At the DFT-r2SCAN level, the magnesium tin cadmium selenide Mg2SnCdSe4 (C2/m, No. 12) shows a volume of 22.9 Å³/atom.

According to DFT-PBEsol, the tantalum tungsten sulfide Ta3WS6 (R3, No. 146) (+0.8% uniaxial deformation along [11-20]) has a volume of 17.1 Å³/atom.